amorphous SiO2 with 4.1 OH per nm², band of the antisymmetric Si-C stretch of CH3 bonded to Si (mixed with the rock of CH3 bonded to Si; skeletal bend at Si bonded to two C, N and O; one mode per cell) at the reacting site after the step O-H* + SiMe3(NMe2) → O-SiMe2(NMe2)* + CH4, 1.5 nm² cell | PBEsol (remark: not checked against measurements; one small patch, and a learned potential made the glass; the product may have lower forms; rough, from few k-points) | in-plane infrared intensity I_x + I_y per cell: 170 km/mol
clean Si(111)-2×2 with adatoms, band of the scissor of SiH2 bonded to Cl and Si (one mode per cell) at the reacting site after the step SiH2Cl2(g) → SiH2Cl* + Cl* (at an adatom and the nearest rest atom (bare Si and bare Si)), A_cell = 1.5 nm² | PBEsol (remark: not checked against measurements; the product may have lower forms; rough, from few k-points) | in-plane infrared intensity I_x + I_y per cell: 62 km/mol
adsorbate-free β-Si3N4(0001) surface, band of the C-C stretch of CH3 bonded to C (mixed with the rock of CH3 bonded to C; the lower in wavenumber of 2 such; one mode per cell) at the reacting site after the step Hf(NEtMe)4 → Hf(NEtMe)3* + NEtMe*, A_cell = 1.5 nm² | rev-vdW-DF2 (remark: not checked against measurements; the product may have lower forms) | per-cell infrared absorption intensity for light polarized normal to the surface: 9.2 km/mol
chlorinated α-Al2O3(0001), with 5.1 terminal Cl and 5.1 bridging OH per nm², band of the bend of OH bonded to three Al (the lower in wavenumber of 2 such; 7 modes per cell), 1.4 nm² cell | PBEsol (remark: not checked against measurements; less sure, as it couples to atoms that were held; rough, from few k-points) | in-plane infrared intensity I_x + I_y per cell: 1300 km/mol
hydroxylated monoclinic HfO2(-111) slab carrying 2.3 bridging and 2.3 terminal OH groups per square nanometer, band of the bend of OH bonded to two Hf (mixed with the rock of CH3 bonded to Si; the lower in wavenumber of 2 such; one mode per cell) at the reacting site after the step O-H* + SiMe3Cl → O-SiMe3* + HCl, A_cell = 1.3 nm² | rev-vdW-DF2 (remark: not checked against measurements; the product may have lower forms) | per-cell infrared absorption intensity for light polarized normal to the surface: 1.8 km/mol
clean (0001) surface of ruthenium, band of the skeletal bend at Mo bonded to five F and three Ru (mixed with the skeletal bend at Ru bonded to F and 9 Ru; Ru-F stretch of F bonded to Mo and Ru; 5 modes per cell) at the reacting site after the step MoF6 → MoF5* + F*, A_cell = 1.0 nm² | r2SCAN+rVV10 (remark: not checked against measurements; the product may have lower forms) | per-cell infrared absorption intensity for light polarized normal to the surface: 8.2 km/mol
Ge(100)-2×1 saturated with one SH and one H per dimer (SH groups aligned on one side of the row), band of the S-H stretch of SH bonded to Ge (4 modes per cell), A_cell = 1.3 nm² | PBEsol (remark: not checked against measurements; rough, from few k-points) | in-plane infrared intensity I_x + I_y per cell: 920 km/mol
AlN(10-10) surface with each top-layer Al capped by one NH2 and each top-layer N by one H, band of the rock of CH2 bonded to C and N (mixed with the rock of CH3 bonded to C; rock of CH3 bonded to N; the higher in wavenumber of 2 such; one mode per cell) at the reacting site after the step N-H* + Hf(NEtMe)4 → N-Hf(NEtMe)3* + HNEtMe, A_cell = 0.9 nm² | r2SCAN+rVV10 (remark: not checked against measurements; noisy force constants; the product may have lower forms) | per-cell infrared absorption intensity for light polarized normal to the surface: 3.0 km/mol